Simulation summary

the Σ89 (13 3 0)[001] symmetric tilt grain boundary in bcc W; RPBE (remark: not checked against measurements); work of separation (W_sep): 4.95 J/m²
(111)-oriented Al3Sc–S–Al3Sc sandwich with AuCu3-type leads and 8.1 interlayer atoms per nm², bottom-to-top order, close-packed directions parallel, both leads aligned; GGA-PBEsol (remark: the same calculation in r2SCAN missed its lab check; an idealized interface); work of separation W_sep at the weakest plane: 0.66 J/m²
Σ3 asymmetric tilt GB in fcc Cu, (11 11 -1) plane of one grain facing (115) of the other, tilt axis [1-10]; GGA-PBEsol (remark: not checked against measurements; may depend on the cell's size); work of separation (W_sep): 3.43 J/m²
Σ65 (11 3 0)[001] symmetric tilt grain boundary in bcc Ta; r²SCAN (remark: not checked against measurements); work of separation (W_sep): 3.99 J/m²
(771) grain boundary (Σ = 99, symmetric tilt about [1-10]) in f.c.c. rhodium; RPBE (remark: not checked against measurements; a lower structure may exist; may depend on the cell's size); work of separation (W_sep): 3.30 J/m²
the Σ17 (410)[001] symmetric tilt grain boundary in fcc Ir; GGA-PBEsol (remark: not checked against measurements); work of separation (W_sep): 4.80 J/m²
the Σ11 (554)/(-1-18)[1-10] asymmetric tilt grain boundary in fcc Al; r²SCAN (remark: not checked against measurements); work of separation (W_sep): 1.63 J/m²
the C11b MoSi2(110) / 7.1 Cl atoms per nm² / C11b MoSi2(110) junction, listed from the bottom up, close-packed rows parallel; GGA-PBEsol (remark: the same calculation in r2SCAN missed its lab check; an idealized interface); work of separation W_sep at the weakest plane: 0.62 J/m²
Σ41 (910)[001] symmetric tilt grain boundary in bcc Mo; GGA-PBEsol (remark: not checked against measurements; may depend on the cell's size); work of separation (W_sep): 5.66 J/m²
[-111] symmetric tilt GB Σ13(431) of bcc-Fe; RPBE (remark: not checked against measurements; the boundary has opposed moments; the cleaved cell has opposed moments); work of separation (W_sep): 3.28 J/m²
Σ17 (530)[001] STGB in CsCl-type RhAl; RPBE (remark: not checked against measurements); work of separation (W_sep): 2.38 J/m²
Σ31 (7-32)[11-2] symmetric tilt grain boundary in CsCl-type IrAl; GGA-PBEsol (remark: not checked against measurements); work of separation (W_sep): 3.64 J/m²
Σ13 (510)[001] symmetric tilt grain boundary in fluorite CoSi2; r²SCAN (remark: not checked against measurements; may include another fault beside the boundary; a lower structure may exist; may depend on the cell's size); work of separation (W_sep): 3.49 J/m²
Σ13 (320)[001] symmetric tilt grain boundary in diamond-cubic Si; GGA-PBEsol (remark: not checked against measurements); work of separation (W_sep): 2.52 J/m²
Σ27 (115)[1-10] symmetric tilt grain boundary in rock-salt TiN; r²SCAN (remark: not checked against measurements); work of separation (W_sep): 1.87 J/m²
(21-33) twin grain boundary in WC-structure TaN; r²SCAN (remark: not checked against measurements; a lower structure may exist; the cut leaves faces that lie above the crystal's plain ones); work of separation (W_sep): 3.98 J/m²